Simulation summary

* InP (F-43m) with Si on 6.25% of the In sites (1.2×10²¹ cm⁻³), periodic array of neutral dopants, at the undoped r2SCAN+rVV10 lattice, no spin-orbit coupling: r²SCAN (remark: not checked against measurements) dopant scattering potential for electrons (rms matrix element times cell volume, between states 1.07 Å⁻¹ apart and 0.81 eV from the band edge) 48 eV Å³
* SiGe (F-43m) with Sb on 0.926% of the Ge sites (2.2×10²⁰ cm⁻³), ordered alloy, periodic array of neutral dopants, at the undoped r2SCAN lattice, no spin-orbit coupling: LAK on r²SCAN geometries (remark: not checked against measurements) dopant scattering potential for electrons (rms matrix element times cell volume, between states 0.38 Å⁻¹ apart and 0.00 eV from the band edge) 31 eV Å³
* Ga-site-doped InGaZnO4 (R3m, Hf/(Hf + Ga) = 4 at.%, N_Hf = 4.9×10²⁰ cm⁻³), crystal with Ga and Zn in separate layers, periodic array of neutral dopants, at the undoped r2SCAN lattice, no spin-orbit coupling: TASK on r²SCAN geometries (remark: not checked against measurements) dopant scattering potential for electrons (rms matrix element times cell volume, between states 0.50 Å⁻¹ apart and 0.80 eV from the band edge) 6 eV Å³
* InGaZnO4 (space group R3m) doped with 3.1×10²¹ cm⁻³ B on 25% of the In sites, crystal with Ga and Zn in separate layers, periodic array of neutral dopants, at the undoped r2SCAN lattice, site symmetry m, no spin-orbit coupling: r²SCAN (remark: not checked against measurements; the host is distorted throughout the cell) dopant scattering potential for electrons (rms matrix element times cell volume, between states 1.12 Å⁻¹ apart and 2.69 eV from the band edge) 27 eV Å³
* 4H-SiC (P63mc) with Ge on 1.56% of the Si sites (7.6×10²⁰ cm⁻³), periodic array of neutral dopants, site beside 4 C (hexagonal), at the undoped r2SCAN lattice, site symmetry 3m, no spin-orbit coupling: LAK on r²SCAN geometries (remark: not checked against measurements; another form is close in energy, and other methods may prefer it) dopant scattering potential for electrons (rms matrix element times cell volume, between states 1.18 Å⁻¹ apart and 0.00 eV from the band edge) 5 eV Å³
* ZnO (hexagonal, P63mc) with 6.25% B occupancy on the Zn site (2.6×10²¹ cm⁻³), periodic array of neutral dopants, at the undoped r2SCAN lattice, no spin-orbit coupling: LAK on r²SCAN geometries (remark: not checked against measurements) dopant scattering potential for electrons (rms matrix element times cell volume, between states 0.60 Å⁻¹ apart and 1.05 eV from the band edge) 70 eV Å³
* bulk Ge (Fd-3m) containing Si_Ge defects at a site fraction of 1.56% (6.8×10²⁰ cm⁻³), periodic array of neutral dopants, at the undoped r2SCAN lattice, no spin-orbit coupling, conduction band edge taken at L: LAK on r²SCAN geometries (remark: not checked against measurements) dopant scattering potential for electrons (rms matrix element times cell volume, between states 0.96 Å⁻¹ apart and 0.02 eV from the band edge) 15 eV Å³
* Si3Ge (P-4m2) with Sb on 6.25% of the Ge sites (7.5×10²⁰ cm⁻³), ordered alloy, periodic array of neutral dopants, at the undoped r2SCAN lattice, no spin-orbit coupling: HSE06 on r²SCAN geometries (remark: not checked against measurements) dopant scattering potential for electrons (rms matrix element times cell volume, between states 0.57 Å⁻¹ apart and 0.21 eV from the band edge) 5 eV Å³
* Ia-3 phase of In2O3 with germanium incorporated at 3.12% of its indium sites (9.5×10²⁰ dopants per cm³), periodic array of neutral dopants, site beside 6 O, at the undoped r2SCAN lattice, site symmetry -3, no spin-orbit coupling: TASK on r²SCAN geometries (remark: not checked against measurements; another form is close in energy, and other methods may prefer it) dopant scattering potential for electrons (rms matrix element times cell volume, between states 0.62 Å⁻¹ apart and 1.21 eV from the band edge) 61 eV Å³
* bulk Ge (Fd-3m) containing P_Ge defects at a site fraction of 1.56% (6.8×10²⁰ cm⁻³), periodic array of neutral dopants, at the undoped r2SCAN lattice, no spin-orbit coupling, conduction band edge taken at L: r²SCAN (remark: not checked against measurements) dopant scattering potential for electrons (rms matrix element times cell volume, between states 0.96 Å⁻¹ apart and 0.02 eV from the band edge) 100 eV Å³
* SnO2 (P42/mnm) with Si on 4.17% of the Sn sites (1.1×10²¹ cm⁻³), periodic array of neutral dopants, at the undoped r2SCAN lattice, no spin-orbit coupling: LAK on r²SCAN geometries (remark: not checked against measurements) dopant scattering potential for electrons (rms matrix element times cell volume, between states 0.65 Å⁻¹ apart and 1.50 eV from the band edge) 53 eV Å³
* 3C-SiC (F-43m) containing 3.0×10²¹ cm⁻³ of substitutional As_C (6.25% of the C sublattice), periodic array of neutral dopants, at the undoped r2SCAN lattice, no spin-orbit coupling: HSE06 on r²SCAN geometries (remark: not checked against measurements) dopant scattering potential for electrons (rms matrix element times cell volume, between states 1.44 Å⁻¹ apart and 0.00 eV from the band edge) 110 eV Å³